Computed values

compound	symmetry	method	B_0 [GPa]
tetragonal GaTiZnZr	I4̄m2, No. 119	DFT-r2SCAN	113